Within LAK on r2SCAN geometries, a Zn atom (bonded to 4 O at 1.94 to 2.08 Å) in a-InZnO (In:Zn = 1:5) (no defects, quench #5) (remark: such values missed their lab check; a learned potential made the glass; the sign means little, as η is near 1) is found to have a quadrupole coupling C_Q of ⁶⁷Zn of 15.9 MHz. A Zn atom (bonded to 4 O; 3.50 Å from the defect) at interstitial H (charge +1; as a hydroxyl; nearest metals Ga at 2.5 Å, Zn at 2.6 Å, Zn at 2.9 Å, Zn at 2.9 Å and Zn at 3.0 Å) in amorphous Ga-Zn oxide (Ga:Zn = 1:5) was studied in HSE06 on r2SCAN geometries (remark: such values missed their lab check; a learned potential made the glass), where its quadrupole coupling C_Q of ⁶⁷Zn equals -13.7 MHz.